Simulation summary

Q: What does DFT-PBEsol give for the tetragonal Ba2TaS2Se2 (001) surface in I4/mmm (film 16.1 angstroms in thickness)?
A: The E_vac − E_F is 3.4 eV.

Task: estimate the PET-OMAD-S (machine-learned potential) result for Zr2Mo3Ir in P63/mmc.
Answer: B_0 195 GPa

Q: What does MACE-MPA-0 (machine-learned potential) give for MgCrO3 in R-3?
A: The B_0 is 160 GPa.

Q: What does r2SCAN+D3(BJ)-ATM give for Se on the O site in rhombohedral Sr4IrO6 in R-3c (on 1 of 24 sublattice sites) (remark: doubtful: it includes the strain energy of another functional's geometry)?
A: The ΔE_sub is 3.2 eV.

Task: estimate the vdW-DF3-opt1 result for a neutral Sn vacancy defect in tetragonal Al2SnTe in I-42d (32-atom supercell, referenced to the pure elements) (remark: doubtful: it includes the strain energy of another functional's geometry).
Answer: formation energy E_f 2.4 eV

Q: What does DFT-r2SCAN give for the tetragonal BaAg2Zn2 (100) surface in I4/mmm (film 4.7 angstroms in thickness)?
A: The average nearest-neighbor distance is 2.709 Å, the distance between the top and bottom atomic planes of the slab is 2.427 Å and the shortest interatomic distance d_min is 2.513 Å.

Task: estimate the DFT-r2SCAN result for the neutral Se self-interstitial in monoclinic Sc6BSe5 in C2/m (supercell size: 36 atoms).
Answer: largest atomic shift in the host crystal 0.848 Å

Task: estimate the DFT-r2SCAN result for a neutral Zr vacancy defect in rhombohedral Zr2VCo3 in R-3m (supercell size: 24 atoms).
Answer: DOS within ~0.4 eV of E_F 0.845 states/eV per atom

Q: What does r2SCAN+rVV10 give for the monoclinic Ga2V2O7 (010) surface in C2/m (film 12.8 angstroms in thickness)?
A: The highest spin magnetic moment among all atomic sites is 0.829 Bohr magnetons.

Task: estimate the HISS result for the (11-20) surface of Cd3STe2 in P3m1 (6.6 Å film).
Answer: theoretical energy gap 2.6 eV

Task: estimate the DFT-HSE06 result for a neutral O vacancy (3-fold site) in LiMnPO4 in Cmcm (28-atom cell) (remark: not the ground state).
Answer: theoretical width of the largest electronic gap close to E_F 4.333 eV, theoretical electronic gap between occupied and empty levels 4.333 eV, net μ_spin per cell 20 Bohr magnetons and highest spin magnetic moment among all atomic sites 4.437 Bohr magnetons

Q: What does DFT-HSE06 give for a (001)-oriented slab of CrAl12 (approximately 8 Å thick, with Ga on the outermost Al sites) (remark: doubtful)?
A: The net spin moment is 0.2 μ_B/atom.